Simulation summary

Calculations on the fcc Ag(111) / bcc W(110) junction (listed from the bottom up, matched at 14:15 surface cells, strained by up to 1.6%, close-packed rows parallel) with r²SCAN (remark: this method missed its lab check; an idealized interface) yield a work of adhesion (between the lower Ag and the upper W) of 2.66 J/m².